Simulation summary

With r2SCAN and PBEsol+U, we obtain for MnTiVSe2S2 [Cm] a highest polar longitudinal frequency of 392 cm-1.